Calculated properties

- USr$_3$NaO$_6$ [R-3c, #167]: r2SCAN+U average Bader volume per Na atom 8.5 Å3, average Bader volume per Sr atom 17.6 Å3, average Bader volume per U atom 14.6 Å3, average Bader volume per O atom 16.6 Å3